DFT results

[EAM (force field)] AlAu2Cu9 [P-3m1, #164]: bulk modulus = 100 GPa